Calculated properties

| crystal | space group | theory | result |
|---|---|---|---|
| CaO2 | #205 | r²SCAN+rVV10 | volume 13 Å³ per atom |
| CsReO4 | #14 | PBE0 | electronic permittivity 2.29; lowest optical vibration at Γ 21 cm⁻¹; highest vibration at Γ, with the longitudinal shift 1031 cm⁻¹ |